First-principles data

| Crystal | Space group | Functional | Result |
|---|---|---|---|
| Cs2TlAs | P21/m | DFT (PBEsol) | isotropic shear modulus μ (Hill approximation) 7.59 GPa; Young's modulus (Voigt–Reuss–Hill average) 18.65 GPa; VRH Poisson's ratio 0.230; longitudinal wave velocity of the polycrystalline aggregate 1.946 km/s; shear sound speed (polycrystalline) 1.153 km/s; Debye temperature (elastic) 111.5 K |
| Zr5FePt2 | Pbam | PET-OMat-S (machine-learned potential) | isotropic shear modulus μ (Hill approximation) 23.98 GPa; Young's modulus (Voigt–Reuss–Hill average) 67.55 GPa; VRH Poisson's ratio 0.408; longitudinal wave velocity of the polycrystalline aggregate 4.046 km/s; shear sound speed (polycrystalline) 1.593 km/s; Debye temperature (elastic) 198.6 K |
| MgYAg6 | C2/m | PET-MAD-S 1.6 (machine-learned potential) | isotropic shear modulus μ (Hill approximation) 25.64 GPa; Young's modulus (Voigt–Reuss–Hill average) 69.22 GPa; VRH Poisson's ratio 0.350 |
| Cu2TeCl6 | R-3 | SevenNet-0+D3(BJ) (machine-learned potential) | isotropic shear modulus μ (Hill approximation) 6.97 GPa; Young's modulus (Voigt–Reuss–Hill average) 18.46 GPa; second-order elastic constant C11 31.64 GPa; second-order elastic constant C12 17.77 GPa; second-order elastic constant C13 9.53 GPa; second-order elastic constant C33 24.58 GPa |
| FrYS2 | R-3m | DFT (r2SCAN) | isotropic shear modulus μ (Hill approximation) 27.11 GPa; Young's modulus (Voigt–Reuss–Hill average) 67.67 GPa; second-order elastic constant C11 84.17 GPa; second-order elastic constant C12 23.71 GPa; second-order elastic constant C13 24.01 GPa; second-order elastic constant C33 91.36 GPa |
| CeY3Ag8In4 | Pm-3m | PET-OMat-S (machine-learned potential) | isotropic shear modulus μ (Hill approximation) 22.30 GPa; Young's modulus (Voigt–Reuss–Hill average) 60.44 GPa; highest Gamma-point phonon wavenumber of the calculated cell 157.5 cm⁻¹; E_mix (ref. CeAg2In and YAg2In, both Fm-3m) 2.705 meV per atom; VRH Poisson's ratio 0.355; longitudinal wave velocity of the polycrystalline aggregate 3.469 km/s |
| K6H4ClF | C2/m | HISS | isotropic shear modulus μ (Hill approximation) 11.27 GPa; Young's modulus (Voigt–Reuss–Hill average) 27.58 GPa; highest Gamma-point phonon wavenumber of the calculated cell 785.6 cm⁻¹; E_mix (ref. K3H2F and K3H2Cl, both P-3m1) 14.00 meV per atom; VRH Poisson's ratio 0.224; longitudinal wave velocity of the polycrystalline aggregate 4.284 km/s |
| Lu3ScH4O4Se4 | Cm | MACE-MPA-0+D3(BJ) (machine-learned potential) | isotropic shear modulus μ (Hill approximation) 29.23 GPa; Young's modulus (Voigt–Reuss–Hill average) 76.59 GPa; highest Gamma-point phonon wavenumber of the calculated cell 3280 cm⁻¹; E_mix (ref. LuHOSe and ScHOSe, both P21/m) 1.764 meV per atom; VRH Poisson's ratio 0.310; longitudinal wave velocity of the polycrystalline aggregate 4.009 km/s |
| NaLi2AgI4 | Aem2 | hybrid DFT (HSE06) | isotropic shear modulus μ (Hill approximation) 4.22 GPa; Young's modulus (Voigt–Reuss–Hill average) 11.62 GPa; VRH Poisson's ratio 0.377; longitudinal wave velocity of the polycrystalline aggregate 2.398 km/s; shear sound speed (polycrystalline) 1.065 km/s; Debye temperature (elastic) 107.9 K |
| Fe6Al2GaB6 | C2/m | MACE-MPA-0 (machine-learned potential) | isotropic shear modulus μ (Hill approximation) 139.8 GPa; Young's modulus (Voigt–Reuss–Hill average) 342.2 GPa; highest Gamma-point phonon wavenumber of the calculated cell 871.1 cm⁻¹; E_mix (ref. Fe2AlB2 and Fe2GaB2, both Cmmm) 5.477 meV per atom; VRH Poisson's ratio 0.224; longitudinal wave velocity of the polycrystalline aggregate 7.708 km/s |
| PbSbO2I | Cmcm | PBE0 | isotropic shear modulus μ (Hill approximation) 23.82 GPa; Young's modulus (Voigt–Reuss–Hill average) 60.80 GPa; VRH Poisson's ratio 0.276; longitudinal wave velocity of the polycrystalline aggregate 3.245 km/s; shear sound speed (polycrystalline) 1.805 km/s; Debye temperature (elastic) 213.1 K |
| Al3BAs3P | Cm | GFN1-xTB (tight binding) | isotropic shear modulus μ (Hill approximation) 37.97 GPa; Young's modulus (Voigt–Reuss–Hill average) 98.56 GPa; highest Gamma-point phonon wavenumber of the calculated cell 564.0 cm⁻¹; E_mix (ref. Al3BAs4 and Al3BP4, both Cm) -28.84 meV per atom; VRH Poisson's ratio 0.298; HV (empirical estimate) 5.733 GPa |
| ordered Ba0.5Sr0.5O | P4/mmm | hybrid DFT (HSE06) | isotropic shear modulus μ (Hill approximation) 45.76 GPa; Young's modulus (Voigt–Reuss–Hill average) 115.8 GPa; second-order elastic constant C11 142.6 GPa; second-order elastic constant C12 53.42 GPa; second-order elastic constant C13 50.77 GPa; second-order elastic constant C33 146.7 GPa |
| Mg3Pt7 | C2/m | EAM (force field) | isotropic shear modulus μ (Hill approximation) 38.53 GPa; Young's modulus (Voigt–Reuss–Hill average) 107.3 GPa; VRH Poisson's ratio 0.393; longitudinal wave velocity of the polycrystalline aggregate 3.812 km/s; shear sound speed (polycrystalline) 1.600 km/s; Debye temperature (elastic) 214.4 K |
| Na4Al2Sc2Te5Se3 | Cm | PET-OMat-S (machine-learned potential) | isotropic shear modulus μ (Hill approximation) 19.28 GPa; Young's modulus (Voigt–Reuss–Hill average) 48.63 GPa; highest Gamma-point phonon wavenumber of the calculated cell 298.6 cm⁻¹; E_mix (ref. Na2AlScTe4 and Na2AlScSe4, both P2/m) 17.48 meV per atom; VRH Poisson's ratio 0.261; longitudinal wave velocity of the polycrystalline aggregate 3.710 km/s |
| ScSbO4 | P21/c | SevenNet-l3i5 (machine-learned potential) | isotropic shear modulus μ (Hill approximation) 89.70 GPa; Young's modulus (Voigt–Reuss–Hill average) 229.0 GPa; VRH Poisson's ratio 0.277; longitudinal wave velocity of the polycrystalline aggregate 7.456 km/s; shear sound speed (polycrystalline) 4.144 km/s; Debye temperature (elastic) 596.5 K |
| AgGaP2Se6 | C2 | MACE-MPA-0+D3(BJ) (machine-learned potential) | isotropic shear modulus μ (Hill approximation) 16.74 GPa; Young's modulus (Voigt–Reuss–Hill average) 43.56 GPa; highest Gamma-point phonon wavenumber of the calculated cell 456.4 cm⁻¹; VRH Poisson's ratio 0.301 |
| PdCuZnAl | F-43m | PET-OMat-S (machine-learned potential) | isotropic shear modulus μ (Hill approximation) 34.46 GPa; Young's modulus (Voigt–Reuss–Hill average) 95.09 GPa; second-order elastic constant C11 144.4 GPa; second-order elastic constant C12 125.6 GPa; second-order elastic constant C44 75.59 GPa; VRH Poisson's ratio 0.380 |
| InGaAlSb3 | Amm2 | PET-OMat-S (machine-learned potential) | isotropic shear modulus μ (Hill approximation) 15.18 GPa; Young's modulus (Voigt–Reuss–Hill average) 40.43 GPa; VRH Poisson's ratio 0.332; longitudinal wave velocity of the polycrystalline aggregate 3.110 km/s; shear sound speed (polycrystalline) 1.560 km/s; Debye temperature (elastic) 176.8 K |
| Fe3Ni5 | Cmmm | MEAM (force field) | isotropic shear modulus μ (Hill approximation) 81.39 GPa; Young's modulus (Voigt–Reuss–Hill average) 212.2 GPa; highest Gamma-point phonon wavenumber of the calculated cell 295.8 cm⁻¹; VRH Poisson's ratio 0.304; longitudinal wave velocity of the polycrystalline aggregate 5.857 km/s; shear sound speed (polycrystalline) 3.110 km/s |
| Sr5Ca2 | C2/c | PET-OMAD-S (machine-learned potential) | isotropic shear modulus μ (Hill approximation) 6.64 GPa; Young's modulus (Voigt–Reuss–Hill average) 17.06 GPa; VRH Poisson's ratio 0.284; longitudinal wave velocity of the polycrystalline aggregate 2.948 km/s; shear sound speed (polycrystalline) 1.619 km/s; Debye temperature (elastic) 147.3 K |
| NaZnCdInS4 | Cm | MACE-MPA-0 (machine-learned potential) | isotropic shear modulus μ (Hill approximation) 13.29 GPa; Young's modulus (Voigt–Reuss–Hill average) 36.08 GPa; highest Gamma-point phonon wavenumber of the calculated cell 317.8 cm⁻¹; E_mix (ref. NaCd2InS4 and NaZn2InS4, both Cm) 3.531 meV per atom; VRH Poisson's ratio 0.357; longitudinal wave velocity of the polycrystalline aggregate 4.037 km/s |
| Hf4Sb2AsP | P-3m1 | PET-OMAD-S (machine-learned potential) | isotropic shear modulus μ (Hill approximation) 66.43 GPa; Young's modulus (Voigt–Reuss–Hill average) 168.3 GPa; second-order elastic constant C11 174.8 GPa; second-order elastic constant C12 74.42 GPa; second-order elastic constant C13 101.1 GPa; second-order elastic constant C33 186.3 GPa |
| CoNiCu2 | P3m1 | MACE-MPA-0 (machine-learned potential) | isotropic shear modulus μ (Hill approximation) 65.57 GPa; Young's modulus (Voigt–Reuss–Hill average) 173.0 GPa; second-order elastic constant C11 264.9 GPa; second-order elastic constant C12 132.5 GPa; second-order elastic constant C13 88.43 GPa; second-order elastic constant C33 291.0 GPa |
| ordered PbTe0.5Se0.5 | Pmmm | DFT (PBEsol) | isotropic shear modulus μ (Hill approximation) 27.99 GPa; Young's modulus (Voigt–Reuss–Hill average) 70.50 GPa; VRH Poisson's ratio 0.260; longitudinal wave velocity of the polycrystalline aggregate 3.215 km/s; shear sound speed (polycrystalline) 1.832 km/s; Debye temperature (elastic) 193.2 K |
| Pb4Cd2S3Se3 | C2/m | DFT (PBEsol) | isotropic shear modulus μ (Hill approximation) 26.05 GPa; Young's modulus (Voigt–Reuss–Hill average) 68.40 GPa; VRH Poisson's ratio 0.313; longitudinal wave velocity of the polycrystalline aggregate 3.530 km/s; shear sound speed (polycrystalline) 1.843 km/s |
| ordered Rb0.5Na2.5As | Immm | MACE-MPA-0 (machine-learned potential) | isotropic shear modulus μ (Hill approximation) 7.80 GPa; Young's modulus (Voigt–Reuss–Hill average) 20.25 GPa; VRH Poisson's ratio 0.299; longitudinal wave velocity of the polycrystalline aggregate 3.479 km/s; shear sound speed (polycrystalline) 1.864 km/s; Debye temperature (elastic) 194.4 K |
| Zr7TiCo2Ag6 | I4mm | MACE-MPA-0 (machine-learned potential) | isotropic shear modulus μ (Hill approximation) 26.99 GPa; Young's modulus (Voigt–Reuss–Hill average) 74.59 GPa; highest Gamma-point phonon wavenumber of the calculated cell 206.4 cm⁻¹; E_mix (ref. Ti4CoAg3 and Zr4CoAg3, both P4/mmm) -5.531 meV per atom; VRH Poisson's ratio 0.382; longitudinal wave velocity of the polycrystalline aggregate 4.197 km/s |
| ordered Sn0.8Ge0.2Te | I4 | PET-OMAD-S (machine-learned potential) | isotropic shear modulus μ (Hill approximation) 20.20 GPa; Young's modulus (Voigt–Reuss–Hill average) 51.43 GPa; second-order elastic constant C11 103.2 GPa; second-order elastic constant C12 17.75 GPa; second-order elastic constant C13 -0.84 GPa; second-order elastic constant C33 102.7 GPa |
| K2PbSnAs2 | P3m1 | PET-MAD-S 1.6+D3(BJ) (machine-learned potential) | isotropic shear modulus μ (Hill approximation) 18.25 GPa; Young's modulus (Voigt–Reuss–Hill average) 45.31 GPa; second-order elastic constant C11 52.56 GPa; second-order elastic constant C12 18.36 GPa; second-order elastic constant C13 19.06 GPa; second-order elastic constant C33 45.18 GPa |
| Ti2TaMoCo12 | Fmm2 | EAM (force field) | isotropic shear modulus μ (Hill approximation) 44.72 GPa; Young's modulus (Voigt–Reuss–Hill average) 123.3 GPa; highest Gamma-point phonon wavenumber of the calculated cell 320.1 cm⁻¹; E_mix (ref. TiMoCo6 and TiTaCo6, both Pmm2) -0.998 meV per atom; VRH Poisson's ratio 0.379; longitudinal wave velocity of the polycrystalline aggregate 5.038 km/s |
| MgCd2HgSeTe3 | P1 | PET-MAD-S 1.6+D3(BJ) (machine-learned potential) | isotropic shear modulus μ (Hill approximation) 12.25 GPa; Young's modulus (Voigt–Reuss–Hill average) 33.42 GPa; highest Gamma-point phonon wavenumber of the calculated cell 281.4 cm⁻¹; E_mix (ref. MgCd3SeTe3 and MgHg3SeTe3, both Cm) -1.891 meV per atom; VRH Poisson's ratio 0.364; longitudinal wave velocity of the polycrystalline aggregate 3.147 km/s |